According to r²SCAN, orthorhombic Ag<sub>2</sub>PbCu<sub>2</sub>Pd<sub>2</sub>O<sub>8</sub> (Fmmm) has a volume of 14.8 A^3/atom. According to r²SCAN+rVV10, triclinic Hg<sub>3</sub>O<sub>2</sub>(SO<sub>4</sub>) (basic mercury(II) sulfate) (P-1) has an incompressibility of 58 GPa. According to LDA against the same mixture, monoclinic CaNi<sub>3</sub>O<sub>6</sub> (C2/m) (compare: mixture) has a LDA energy relative to the mixture of competing phases of 15 meV atom⁻¹. At the an optimally tuned hybrid (PBE-based) level, fluorite-type barium dichloride shows a short-range HFX fraction α<sub>SR</sub> (tuned) of 46.5 % and a spread of the Wannier function used for tuning of 1.72 Å².